Calculated properties

Formula  Space group  System  Theory  Phonon-limited in-plane resistivity ρab at 300 K [micro-ohm cm]  Phonon-limited electrical resistivity ρc at 300 K [micro-ohm cm]  EPC constant λ  Electronic MFP λe (T = 300 K) [nm]
Pt2CdAl  P4/mmm  on the lattice of Pt2CdZn  GGA-PBEsol  5.873  4.457  0.229  29.25